First-principles data

crystal  system  theory  remark  ΔE_TS relative to the clean surface (gas-phase reference for both) [eV]
the reaction CH3OH* → CH3* + OH* on Mo(321) precovered with 1.8 acac per nm²  1.67 nm² cell, acac: acetylacetonate  r2SCAN+rVV10//rev-vdW-DF2  the same calculation in rev-vdW-DF2 missed its lab check on clean surfaces' barriers; the layer has a lower arrangement that the search missed; the program warned about an electronic state; the clean surface's cell may differ in width  0.01
reaction Ru(cymene)(tmm)* → Ru(tmm)* + cymene* on Ru(0001) precovered with 10.1 H per nm²  1.59 nm² cell, cymene: p-cymene, tmm: trimethylenemethane  rev-vdW-DF2  this method missed its lab check on clean surfaces' barriers; the search may have missed a lower arrangement of the layer; DFT didn't follow the whole path; the clean surface's value is doubtful  0.62